Calculated properties

At the BEEF-vdW on rescaled rev-vdW-DF2 geometries level, subsurface nitrogen occupying an interstitial position in Pt(111) (5 N adatoms per cell (10.6 nm⁻²), the most weakly bound one moved to its preferred site between 2.15 and 4.3 Å deep while the rest remain adsorbed) (remark: the same calculation in rev-vdW-DF2 missed its lab check on pure metals; reference state: metastable, as a structure with two adatoms bonded lies lower) shows an energy with respect to surface-adsorbed N of -0.48 eV. At the ωB97M-V//ωB97X-D3(BJ) level, gaseous Mo(SiCl3)Br3 (remark: the singlet is spin-contaminated, so the true gap may be twice this) shows an energy of the singlet state with respect to the triplet state of 37.3 kJ/mol. At the GGA-PBEsol level, the band of the bend of OH bonded to Al and Si (one mode per cell) at the reacting site before the step Al-O-H* + Hf(NMe2)4 → Al-O-Hf(NMe2)3* + HNMe2 (earlier: AlMe3 monomer binds at O-H and loses Me as CH4, then H2O replaces the grafted group's Me with OH, releasing CH4 (twice)) on low-cristobalite SiO$_{2}$(101) (single-silanol coverage: 4.9 nm⁻²) (simulation cell of 1.6 nm²) (remark: not checked against measurements) shows an IR band intensity per simulation cell (electric field along the surface normal) of 110 km/mol. At the TASK on r²SCAN geometries level, Ce-doped In$_{2}$O$_{3}$ (Ia-3, 6.25% of In sites substituted, 1.9×10²¹ cm⁻³) (periodically repeated neutral dopants, site with 6 O neighbors and point symmetry 2, r2SCAN lattice constants of the pristine host, no SOC) (remark: not checked against measurements; another form is close in energy, and other methods may prefer it; dopant states pin the Fermi level, so the carrier count is an estimate) shows a mean energy of the third-lowest majority-spin Ce f level in the conduction band (above the valence band edge) of 4.79 eV, a bottom of the third-lowest majority-spin Ce f level in the conduction band (above the valence band edge) of 4.62 eV, a top of the third-lowest majority-spin Ce f level in the conduction band (above the valence band edge) of 5.11 eV, a filling of the third-lowest majority-spin Ce f level in the conduction band of 0.0 % and a share on Ce of the third-lowest majority-spin Ce f level in the conduction band of 93 %. At the r²SCAN ΔSCF level, a Ga atom (neighbours O at 1.92, 1.98, 2.00, 2.01 and 2.06 Å; H at 1.64 Å; nearest metal Ga at 2.74 Å; 1.64 Å from the defect) at interstitial H (charge -1; as H on metal; nearest metals Ga at 1.6 Å, Ga at 1.7 Å, Ga at 2.8 Å, Ga at 3.0 Å and Ga at 3.1 Å) in amorphous Ga-Zn oxide (Ga:Zn = 5:1) (remark: not checked against measurements; a learned potential made the glass; usually not the lowest form at this charge; without the cell's charged background, about 0.2 eV higher per unit of positive charge) shows a Ga 2p core-level binding energy shift relative to the Ga average in the defect-free film of -0.55 eV. At the rev-vdW-DF2 level, an ordered monolayer of the thiol C8H18S (R-SH → RS* + ½ H2, R = octyl) on bare RuAl(110) (3.19 molecules per nm², 2 per cell) (remark: this kind of calculation missed its lab check; r2SCAN+rVV10's magnetism here may be an artefact) shows a SAM thickness (uncoated surface's top atom to molecules' top atom, H atoms excluded) of 7.9 angstrom. According to r²SCAN on r²SCAN+rVV10 geometries, an F atom (bonded to Hf of the surface) of reacted NF3 (split into FNO (with O from the slab, with no bond to the surface) and 2 × F (on Hf)) on hydroxylated monoclinic HfO2(-111), with 2.3 terminal OH, 2.3 bridging OH and 2.3 H2O per nm² (coverage 0.76 per nm²) (remark: other products may be lower) has a Bader charge on F in the ground state of -0.75 e, a Bader charge of F with the core hole (hole charge included) of 0.01 e and a screening electrons gained by the adsorbate with the core hole (Bader count, which overstates charge transfer) of 0.25. At the GGA-PBEsol level, polar orthorhombic (Pca21) ZrO2 with La on 6.25% of the cation sites and compensating vacancies on 1.56% of the O sites ((001) film at +1% biaxial strain, one quasi-random Zr30La2O63 cell, uniform polarization reversal with oxygen crossing the cation planes, through Pbcm) (remark: not checked against measurements) shows a switching barrier E$_{b}$ of 132.2 meV per formula unit, a relative energy of the reversed state (initial state = 0, dopants not redistributed) of 4.9 meV per formula unit and a c-axis spontaneous polarization, half the polarization change on switching of 67.0 μC/cm². According to r²SCAN on HSE06 geometries, Ti on Al's site next to interstitial H in wurtzite AlN (P63mc) (charge -1, spin 1/2, about Cs symmetry, nucleus: H with 1 Ti at 1.73 Å and 2 Al at 1.79 Å, part of the defect, 1.73 Å from the atom with the most spin) has an isotropic ¹H HFCC a$_{iso}$ of -20.8 MHz, a T(¹H) (A∥ = A$_{iso}$ + 2T) of 11.9 MHz and a local spin population from Voronoi analysis of 0.041 electrons. At the r²SCAN level, S on N's site with added H near the interface of Al2O3 on GaN(0001) (d = 4.1 Å into GaN, interface 1: Ga-polar GaN(0001)/Al$_{2}$O$_{3}$) (remark: one site in one model; one charge is only metastable; its depth differs with its charge; the same calculation in HSE06 missed its lab check) shows a (+2/+1) charge transition level above the VBM of GaN of 3.37 eV. According to r²SCAN, substitutional Sn on the Al site at the Σ3 (111)[1$\bar{1}$0] symmetric tilt grain boundary of CsCl-type IrAl (solute coverage of one atom per 0.62 nm²) (remark: not checked against measurements; the fracture surfaces are metastable) has a solute-induced change in the work of separation per solute atom in the Rice-Wang model, lowest-energy site on either fracture surface (negative = embrittling) of -1.11 eV, a change in the Griffith work of interfacial separation due to the solute (most stable site on either fracture surface) of -0.29 J m-2 and a solute segregation energy to the free surface of IrAl, substitutional bulk reference, most favourable site on either fracture surface (negative favours segregation) of -3.74 eV. At the r²SCAN level, interstitial F at the Si-terminated NiSi$_{2}$(111) ∥ Ta-terminated WC-prototype TaN(0001) coincidence interface (interfacial solute density of one atom per 0.88 nm², 7:12 surface cells in coincidence at 10.9°, TaN side strained by -1% and -1%) (remark: not checked against measurements; an idealized interface, with no sites tried inside the TaN) shows a segregation energy at the most stable site, relative to an interstitial site in bulk NiSi$_{2}$ (negative = favourable) of -1.90 eV.